Co1 O2 Pb2 Se2 Zn1 (space group P3m1, No. 156); HSE06 hybrid DFT (remark: not the ground state); density: 7.246 g cm⁻³; mean nearest-neighbor separation: 2.183 angstrom; lattice constant a: 3.960 angstrom; unit-cell edge length c: 12.29 angstrom; mean bond length between the Pb site and its 3 nearest neighbours: 2.436 angstrom